[DD-PBE0 on HSE06 geometries] h-BN (P63/mmc), B on N's site next to interstitial H, at the measured lattice, charge 0, spin 1/2, about Cs symmetry, nucleus: B with 1 H at 1.38 Å, 2 N at 1.43 Å and 1 B at 1.69 Å, 1.69 Å from the atom with the most spin: a_iso(¹¹B) = 122 MHz, b(¹¹B) (A∥ = a + 2b) = 20.3 MHz, nuclear quadrupole coupling constant of ¹¹B = 2.96 MHz, N↑ − N↓ in the atom's Voronoi cell = 0.228 electrons